DFT results

At the LAK on r2SCAN geometries level, an O atom (bonded to 1 Ga and 2 Zn at 1.82 to 1.94 Å) in amorphous InGaZnO4 quenched at 3 K/ps (defect-free, quenched sample 7) (remark: such values missed their lab check; a learned potential made the glass) shows a quadrupole coupling C_Q of ¹⁷O of 5.04 MHz.

At the r²SCAN level, an O atom (bonded to 4 Zn at 1.94 to 2.00 Å) in amorphous indium gallium zinc oxide with an atomic ratio of In:Ga:Zn = 1:1:4 (defect-free, quenched sample 1) (remark: such values missed their lab check; a learned potential made the glass) shows a quadrupole coupling C_Q of ¹⁷O of -1.72 MHz and a field-gradient asymmetry η of 0.61.

At the r²SCAN level, an O atom (bonded to 1 In and 3 Zn; 2.64 Å from the defect) at interstitial H (charge -1; as a hydroxyl; nearest metals Zn at 2.2 Å, Zn at 2.3 Å, In at 2.5 Å, In at 2.6 Å and In at 2.6 Å) in amorphous In-Zn oxide (In:Zn = 1:3) (remark: such values missed their lab check; a learned potential made the glass; it may ionize in a larger cell; metals trap two of the electrons, and in HSE06 such forms are almost never as stable as charge +1; includes a lasting rearrangement of the glass) shows a quadrupole coupling C_Q of ¹⁷O of -1.26 MHz and a field-gradient asymmetry η of 0.70.